PBEsol+DMFT predicts that CoBiS2 [C2/m, monoclinic] has a largest persistent d-electron local moment in the paramagnet of 0.047 Bohr magnetons, an instantaneous d-shell moment (maximum over sites) of 1.277 Bohr magnetons and an effective mass enhancement of 1.089.